hydroxylated monoclinic HfO2(-111), with 2.3 terminal OH, 2.3 bridging OH and 2.3 H2O per nm², one impact of a neutral 50 eV Ar atom, incident along the normal, aimed at a point 0.1 Å from the highest Hf atom, on a line that passes 1.78 Å from O 1.0 Å below the top and 0.10 Å from Hf 2.1 Å below the top, slab at 0 K, at the moment of the greatest force on the projectile by RPBE on r²SCAN geometries (remark: not checked against measurements; the pseudopotentials make the closest collision's repulsion too high; one trajectory, not a mean) -> potential energy relative to the slab at rest and the projectile at infinity 41.41 eV